hexagonal Ti$_2$CrRuN$_4$ (P$\bar{6}$m2, #187); r2SCAN; volume 9.3 Å^3/atom
rhombohedral KSbSeTe (R3m, #160); HSE06 (remark: doubtful); m$_h$* (harmonic average over directions) 1.027 m_e
orthorhombic Lu$_4$CO$_3$ (Cmmm, #65), -1.5% biaxial strain in the (001) plane; MACE-MPA-0 (machine-learned potential); volume 13.1 Å^3/atom
tetragonal Ti$_5$Cu$_3$ (P4/mmm, #123); PBEsol; lattice parameter a 2.873 Å; c-axis length 14.15 Å; calculated density 6.114 g/cc; average nearest-neighbour interatomic distance 2.666 Å
triclinic La$_{18}$Ir$_3$CoNi$_2$ (P$\bar{1}$, #2), at 6 GPa; PBEsol; calculated bandgap 0.00 eV
orthorhombic La$_3$ScTi$_5$Ga$_6$ (F222, #22); MACE-MPA-0 (machine-learned potential); volume 22.1 Å^3/atom
monoclinic Hf$_3$TiO$_2$ (C2/m, #12), on the lattice of Hf3ZrO2; HSE06; density of states within about 0.4 eV of the Fermi energy 0.278 states/eV per atom
monoclinic Hf$_2$NbSnS$_8$ (P2/m, #10); r2SCAN+D3(BJ); density of states within about 0.4 eV of the Fermi energy 0.264 states/eV per atom
CoS (P42/mmc); MS0; density of states within about 0.2 eV of the Fermi energy 0.803 states/eV per atom; average Fermi velocity 2.930 10⁵ m/s
monoclinic CdGa$_4$As$_4$Se (Cm, #8); r2SCAN; ΔE$_f$ -0.49 eV per atom
LiAuCl2 (R-3m); PBEsol (remark: doubtful); m$_h$* (harmonic average over directions) 0.892 m_e
orthorhombic InAl$_4$AsSb$_4$ (Imm2, #44); HSE06; calculated bandgap 1.62 eV
AgInTeS (I212121), +1% uniaxial strain along [100]; mBJ; calculated lowest direct band-gap energy E$_{dir}$ 1.225 eV
CuAsN2 (C2); PBEsol; reflectivity R(λ = 589 nm) 29.54 %; index of refraction n for 589 nm light 2.973; extinction coefficient at 589 nm 1.046; index of refraction n for 193 nm light 2.049; extinction coefficient at 193 nm 1.441
cubic YLaAl$_4$ (F$\bar{4}$3m, #216); r2SCAN; calculated density 4.360 g/cc; average nearest-neighbour interatomic distance 2.990 Å; lattice parameter a 7.998 Å; average La-site bond length (16 nearest neighbors) 3.353 Å
tetragonal NbMoAl$_6$ (P4/mmm, #123); rVV10; density of states within about 0.2 eV of the Fermi energy 0.502 states/eV per atom